1. orthorhombic IrTiSi (space group Pnma), Ca at infinite dilution: DFT (r2SCAN) ΔH<sub>sol</sub>(Ca) -0.15 eV, solution energy of Ca referenced to its chemical potential at saturation 1.12 eV, volume change per Ca solute atom 8.4 Å^3